First-principles data

When Co4Ni (I4/m) is calculated with DFT-PBEsol, the elastic constant C13 is 193.4 GPa, the elastic constant C33 is 329.1 GPa, the elastic constant C44 is 169.9 GPa, the largest spin moment on one atom is 1.654 μB, the Poisson's ratio (Hill average) is 0.291 and the longitudinal speed of sound in a polycrystal is 6.483 km/s.
When MoRh2Zn (P4/mmm) is calculated with DFT (LDA), the elastic constant C13 is 205.5 GPa, the elastic constant C33 is 327.1 GPa, the elastic constant C44 is 161.7 GPa, the Poisson's ratio (Hill average) is 0.292, the longitudinal speed of sound in a polycrystal is 6.146 km/s and the transverse speed of sound in a polycrystal is 3.329 km/s.
When FeCoNi4 (P3m1) is calculated with DFT-PBEsol, the elastic constant C13 is 120.3 GPa, the elastic constant C33 is 419.4 GPa, the elastic constant C44 is 72.21 GPa, the largest spin moment on one atom is 2.382 μB and the Poisson's ratio (Hill average) is 0.316.
We ran DFT-PBEsol on Fe2Ir3 (R-3m) and found that its elastic constant C13 is 130.4 GPa, its elastic constant C33 is 558.9 GPa, its elastic constant C44 is 150.1 GPa, its largest spin moment on one atom is 2.337 μB, its Poisson's ratio (Hill average) is 0.237 and its longitudinal speed of sound in a polycrystal is 5.443 km/s.
When La2AgCu (P4/mmm) is calculated with DFT-PBEsol, the elastic constant C13 is 49.73 GPa, the elastic constant C33 is 62.04 GPa, the elastic constant C44 is 25.79 GPa, the Poisson's ratio (Hill average) is 0.366, the longitudinal speed of sound in a polycrystal is 3.240 km/s and the transverse speed of sound in a polycrystal is 1.491 km/s.
We ran DFT-PBEsol on Pb4SnTe5 (I4/mmm) and found that its elastic constant C13 is 3.99 GPa, its elastic constant C33 is 127.0 GPa, its elastic constant C44 is 15.23 GPa, its Poisson's ratio (Hill average) is 0.244, its longitudinal speed of sound in a polycrystal is 3.212 km/s and its transverse speed of sound in a polycrystal is 1.868 km/s.
When LaTlI (P-3m1) is calculated with rVV10, the elastic constant C13 is 17.37 GPa, the elastic constant C33 is 28.81 GPa, the elastic constant C44 is 12.71 GPa and the Poisson's ratio (Hill average) is 0.289.
We ran DFT-PBEsol on FrKI2 (R-3m) and found that its elastic constant C13 is 9.20 GPa, its elastic constant C33 is 15.39 GPa, its elastic constant C44 is 8.86 GPa, its Poisson's ratio (Hill average) is 0.300, its longitudinal speed of sound in a polycrystal is 2.023 km/s and its transverse speed of sound in a polycrystal is 1.081 km/s.
We ran DFT-PBEsol on NaBaAgSnS4 (I-4) and found that its elastic constant C13 is 26.29 GPa, its elastic constant C33 is 47.20 GPa, its elastic constant C44 is 13.84 GPa and its Poisson's ratio (Hill average) is 0.337.
When Sc2MoMn (P4mm) is calculated with DFT-PBEsol, the elastic constant C13 is 63.72 GPa, the elastic constant C33 is 119.5 GPa, the elastic constant C44 is 47.62 GPa, the Poisson's ratio (Hill average) is 0.284, the longitudinal speed of sound in a polycrystal is 5.404 km/s and the transverse speed of sound in a polycrystal is 2.968 km/s.
When PbZnTe2 (R3m) is calculated with rVV10, the elastic constant C13 is 13.90 GPa, the elastic constant C33 is 28.03 GPa, the elastic constant C44 is 5.92 GPa and the Poisson's ratio (Hill average) is 0.317.
We ran DFT-PBEsol on Fe7PtNi6 (P4/mmm) and found that its elastic constant C13 is 168.4 GPa, its elastic constant C33 is 320.0 GPa, its elastic constant C44 is 138.9 GPa, its largest spin moment on one atom is 2.650 μB and its Poisson's ratio (Hill average) is 0.293.
When BaVAsO6 (P312) is calculated with DFT-PBEsol, the elastic constant C13 is 56.33 GPa, the elastic constant C33 is 128.6 GPa, the elastic constant C44 is 36.98 GPa, the Poisson's ratio (Hill average) is 0.330, the longitudinal speed of sound in a polycrystal is 5.769 km/s and the transverse speed of sound in a polycrystal is 2.907 km/s.
We ran DFT-PBEsol on W2RuNi (I4/mmm) and found that its elastic constant C13 is 222.0 GPa, its elastic constant C33 is 483.1 GPa, its elastic constant C44 is 180.3 GPa, its Poisson's ratio (Hill average) is 0.304, its longitudinal speed of sound in a polycrystal is 5.575 km/s and its transverse speed of sound in a polycrystal is 2.955 km/s.
When Cs2CuAuCl2Br4 (I4/mmm) is calculated with DFT-PBEsol, the elastic constant C13 is 6.47 GPa, the elastic constant C33 is 26.84 GPa, the elastic constant C44 is 5.60 GPa, the Poisson's ratio (Hill average) is 0.290, the longitudinal speed of sound in a polycrystal is 2.302 km/s and the transverse speed of sound in a polycrystal is 1.251 km/s.
We ran DFT-PBEsol on B2CS (I-42d) and found that its elastic constant C13 is 108.1 GPa, its elastic constant C33 is 478.5 GPa, its elastic constant C44 is 249.2 GPa, its Poisson's ratio (Hill average) is 0.130, its longitudinal speed of sound in a polycrystal is 12.79 km/s and its transverse speed of sound in a polycrystal is 8.340 km/s.
When SnSi5C6 (R3) is calculated with GFN1-xTB (tight binding), the elastic constant C13 is 80.24 GPa, the elastic constant C33 is 435.6 GPa, the elastic constant C44 is 95.53 GPa, the Poisson's ratio (Hill average) is 0.243 and the Vickers hardness (empirical estimate) is 17.98 GPa.
We ran DFT-PBEsol on HfIr2In (I4/mmm) and found that its elastic constant C13 is 175.8 GPa, its elastic constant C33 is 347.7 GPa, its elastic constant C44 is 118.3 GPa, its Poisson's ratio (Hill average) is 0.297, its longitudinal speed of sound in a polycrystal is 4.628 km/s and its transverse speed of sound in a polycrystal is 2.486 km/s.
We ran DFT-PBEsol on BaIrGa2 (R-3m) and found that its elastic constant C13 is 36.14 GPa, its elastic constant C33 is 96.81 GPa, its elastic constant C44 is 24.52 GPa, its Poisson's ratio (Hill average) is 0.320, its longitudinal speed of sound in a polycrystal is 3.663 km/s and its transverse speed of sound in a polycrystal is 1.883 km/s.
We ran DFT-PBEsol on BaGeP2 (I-42d) and found that its elastic constant C13 is 29.01 GPa, its elastic constant C33 is 53.29 GPa, its elastic constant C44 is 19.39 GPa, its Poisson's ratio (Hill average) is 0.298, its longitudinal speed of sound in a polycrystal is 4.269 km/s and its transverse speed of sound in a polycrystal is 2.288 km/s.
When Bi2S2Te (R-3m) is calculated with rVV10, the elastic constant C13 is 24.40 GPa, the elastic constant C33 is 42.55 GPa, the elastic constant C44 is 24.19 GPa and the Poisson's ratio (Hill average) is 0.268.
We ran DFT-PBEsol on Na2TiTeO6 (R-3) and found that its elastic constant C13 is 84.47 GPa, its elastic constant C33 is 265.0 GPa, its elastic constant C44 is 57.40 GPa, its Poisson's ratio (Hill average) is 0.277, its longitudinal speed of sound in a polycrystal is 7.327 km/s and its transverse speed of sound in a polycrystal is 4.070 km/s.
When TaRu2Ge (I4/mmm) is calculated with DFT-PBEsol, the elastic constant C13 is 218.7 GPa, the elastic constant C33 is 345.4 GPa, the elastic constant C44 is 83.39 GPa, the Poisson's ratio (Hill average) is 0.366, the longitudinal speed of sound in a polycrystal is 5.305 km/s and the transverse speed of sound in a polycrystal is 2.440 km/s.
We ran DFT-PBEsol on Fe3RhCo2 (P4/mmm) and found that its elastic constant C13 is 196.5 GPa, its elastic constant C33 is 274.4 GPa, its elastic constant C44 is 139.1 GPa, its largest spin moment on one atom is 2.925 μB, its Poisson's ratio (Hill average) is 0.322 and its longitudinal speed of sound in a polycrystal is 6.077 km/s.
When Ni8Al (I4/mmm) is calculated with DFT-PBEsol, the elastic constant C13 is 178.6 GPa, the elastic constant C33 is 297.4 GPa, the elastic constant C44 is 142.9 GPa, the largest spin moment on one atom is 0.413 μB, the Poisson's ratio (Hill average) is 0.301 and the longitudinal speed of sound in a polycrystal is 6.381 km/s.
When BaZnSe2 (P4_2/m) is calculated with DFT-PBEsol, the elastic constant C13 is 21.57 GPa, the elastic constant C33 is 54.80 GPa, the elastic constant C44 is 16.63 GPa, the Poisson's ratio (Hill average) is 0.291, the longitudinal speed of sound in a polycrystal is 3.154 km/s and the transverse speed of sound in a polycrystal is 1.713 km/s.
We ran rVV10 on Zr2VSe6 (R-3) and found that its elastic constant C13 is 18.28 GPa, its elastic constant C33 is 45.35 GPa, its elastic constant C44 is 11.39 GPa, its largest spin moment on one atom is 1.295 μB and its Poisson's ratio (Hill average) is 0.270.
When CdAt2 (R-3m) is calculated with rVV10, the elastic constant C13 is 11.86 GPa, the elastic constant C33 is 27.46 GPa, the elastic constant C44 is 6.08 GPa and the Poisson's ratio (Hill average) is 0.315.
We ran DFT-PBEsol on LaAg2Zn (R-3m) and found that its elastic constant C13 is 50.34 GPa, its elastic constant C33 is 82.05 GPa, its elastic constant C44 is 25.35 GPa, its Poisson's ratio (Hill average) is 0.340, its longitudinal speed of sound in a polycrystal is 3.609 km/s and its transverse speed of sound in a polycrystal is 1.778 km/s.
We ran DFT-PBEsol on FePt4 (I4/m) and found that its elastic constant C13 is 224.8 GPa, its elastic constant C33 is 326.4 GPa, its elastic constant C44 is 119.4 GPa, its largest spin moment on one atom is 3.100 μB, its Poisson's ratio (Hill average) is 0.351 and its longitudinal speed of sound in a polycrystal is 4.418 km/s.
When YAlCO (R-3m) is calculated with DFT-PBEsol, the elastic constant C13 is 103.4 GPa, the elastic constant C33 is 272.1 GPa, the elastic constant C44 is 112.1 GPa, the Poisson's ratio (Hill average) is 0.227, the longitudinal speed of sound in a polycrystal is 8.226 km/s and the transverse speed of sound in a polycrystal is 4.886 km/s.
When MgNbZn2 (P4/mmm) is calculated with DFT-PBEsol, the elastic constant C13 is 81.79 GPa, the elastic constant C33 is 112.7 GPa, the elastic constant C44 is 100.6 GPa, the Poisson's ratio (Hill average) is 0.270, the longitudinal speed of sound in a polycrystal is 5.154 km/s and the transverse speed of sound in a polycrystal is 2.895 km/s.